DFT results

oxygen-vacancy–sulfur complex near the interface of an amorphous HfO2 film on amorphous In2O3, 0.0 Å into the amorphous HfO2 from interface 1
functional: HSE
remark: one site in one model; a metastable level; the glass itself may hold the carrier; the defect moves or rebonds away from this site; includes a wider rearrangement of the stack; an unsure charge correction; its depth differs with its charge; this method missed its lab check
trap energy E_T − E_V for the +5/+4 transition, with respect to the a-In2O3 valence band: 0.56 eV